Simulation summary

According to transition-state theory on optB88-vdW//r2SCAN+rVV10, the reaction O-H* + TaCl5 → O-TaCl4* + HCl at a full inhibitor layer of (dimethylamino)trimethylsilane (bound by SiMe3(NMe2) + H* → SiC3H9* + C2H7N; 0.7 per nm²) on SiOCH, modeled as methylated amorphous SiO<sub>2</sub> with 2.8 Si-CH<sub>3</sub> and 1.4 OH per nm² (1.45 nm² cell, gas at 10 Pa) (remark: not checked against measurements; one patch of a glass that a learned potential made; the slab may have a lower form; with estimated vibrations) has a base-10 logarithm of the per-site net rate in s⁻¹ at 250 °C, assuming no competing reactions of -13.3, a base-10 logarithm of the per-site net rate in s⁻¹ at 400 °C, assuming no competing reactions of -10.5 and a base-10 logarithm of the per-site net rate in s⁻¹ at 550 °C, assuming no competing reactions of -8.7.
At the transition-state theory on ωB97M-V//r2SCAN+rVV10 level, the reaction [C2H2N3]* + Ru(tmm)(CO)3 → [C2H2N3]Ru(tmm)(CO)2* + CO (Ru(tmm)(CO)3 = tricarbonyl(trimethylenemethane)ruthenium) at a full inhibitor layer of 1,2,4-triazole (bound by triazole + NH2* → C2H2N3* + NH3; 3.4 per nm²), less one molecule per cell, on amorphous Si3N4 with 4.3 NH2 and 4.3 NH per nm² (1.16 nm² cell, gas at 10 Pa) (remark: not checked against measurements; from a constrained structure, not a true saddle; its edge-sharing tetrahedra may be unusually reactive; one patch of a glass that a learned potential made; the separated products may be too high; the slab has a lower form; with estimated vibrations) shows a base-10 logarithm of the per-site net rate in s⁻¹ at 150 °C, assuming no competing reactions of -3.4, a base-10 logarithm of the per-site net rate in s⁻¹ at 250 °C, assuming no competing reactions of -2.8 and a base-10 logarithm of the per-site net rate in s⁻¹ at 350 °C, assuming no competing reactions of -2.4.
According to transition-state theory on r2SCAN+rVV10, the reaction [C2H5S]* + Mo(CO)6 → [C2H5S]Mo(CO)5* + CO at a full inhibitor layer of ethanethiol (bound by EtSH + OH* → C2H5S* + H2O; 4.5 per nm²), less one molecule per cell, on amorphous Al<sub>2</sub>O<sub>3</sub> with 7.2 OH/nm² (1.11 nm² cell, gas at 10 Pa) (remark: not checked against measurements; one patch of a glass that a learned potential made; the slab has a lower form; with estimated vibrations) has a base-10 logarithm of the per-site net rate in s⁻¹ at 150 °C, assuming no competing reactions of -7.8, a base-10 logarithm of the per-site net rate in s⁻¹ at 250 °C, assuming no competing reactions of -6.3 and a base-10 logarithm of the per-site net rate in s⁻¹ at 350 °C, assuming no competing reactions of -5.2.
According to transition-state theory on optB88-vdW//r2SCAN+rVV10, the reaction Hf(NEtMe)4 → Hf(NEtMe)3* + NEtMe* (Hf(NEtMe)4 = tetrakis(ethylmethylamido)hafnium) at a full inhibitor layer of acetic acid (bound by AcOH → C2H3O2* + ½ H2; 7.4 per nm²) on bare W(110) (1.48 nm² cell, gas at 10 Pa) (remark: not checked against measurements; a surface atom is drawn up, over an unknown barrier; from a constrained structure, not a true saddle; the final products' energy is unknown; the inhibitors move aside, over an unknown barrier; with estimated vibrations) has a base-10 logarithm of the per-site net rate in s⁻¹ at 150 °C, assuming no competing reactions of -81.5, a base-10 logarithm of the per-site net rate in s⁻¹ at 250 °C, assuming no competing reactions of -67.2 and a base-10 logarithm of the per-site net rate in s⁻¹ at 350 °C, assuming no competing reactions of -57.6.